Computed values

Ag2AuGa8 (space group C2/m, no. 12) | r²SCAN | interband ε2 (3 eV): 12 | interband ε2 (5 eV): 3.3